Mg2Tl (P-62m), (10-10)-oriented surface, 7.0 Å slab
functional: DFT (LDA)
remark: doubtful
density of electronic states g(E) within roughly 0.2 eV on either side of the Fermi level: 0.291 states/eV per atom